Computed values

compound; symmetry; system; functional; remark; V/N [Å³/atom]
Mg3Zn3S2Te3Se; Cm; +1% uniaxial strain along [010]; DFT-r2SCAN; -; 26.5
TiIrGe; P-6m2; +1.5% uniaxial strain along [0001]; PET-OMat-S (machine-learned potential); -; 15.5
Be1 Mg3 N2 O1; P4/mmm; -; AM05; -; 10.2
C2 Li1 S2; C2/m; -; DFT (LDA); -; 16.6
Cd2Mn5Te7; R3m; -; MACE-MPA-0 (machine-learned potential); not the ground state; 34.1
Cu1 Ni1 Si2 Zr1; I-4m2; -; DFT-PBEsol; -; 13.7
Ag1 Li1 Zr1; P4/nmm; -; DFT-r2SCAN; -; 18.9
Rb2TlI3; Immm; +0.75% biaxial strain in the (001) plane; HISS+SOC; -; 48.5
Al1 Ga1 Rh4 Si4; C2/m; -; PET-MAD-S 1.6 (machine-learned potential); -; 14.4
Ag2 Mg1 S4 Si1; I-42m; under an applied pressure of 2 GPa; r2SCAN+D3(BJ); -; 20.7
Ag8 Au2 In1 Sb1; C2/m; -; MACE-MPA-0 (machine-learned potential); -; 19.0
In3 O6 Y1; R3; -; SevenNet-0 (machine-learned potential); -; 13.7